- amorphous WO3 with 4.1 OH per nm² (a model of tungsten's native oxide) versus amorphous Si3N4 with 4.3 NH2 and 4.3 NH per nm², initial uptake of bis(acetylacetonato)dioxomolybdenum with no inhibitor, under 10 Pa of precursor: transition-state theory on r²SCAN+rVV10 (no better than guessing on published processes) (remark: this method missed its lab check on sticking probabilities; first steps on ideal surfaces, not a film's selectivity; one patch of a glass that a learned potential made; the limits are for a further step that takes 1 s or no time; the slab has a lower form; this approach missed its lab check on selectivity; uptake on Si3N4 may be too low; uptake on oxidised W is rough) lower limit of log10(uptake rate on oxidized W / uptake rate on Si3N4) at 150 °C -0.2, lower limit of log10(uptake rate on oxidized W / uptake rate on Si3N4) at 350 °C -2.7, upper limit of lg(R_W,ox/R_Si3N4) at T = 350 °C -0.3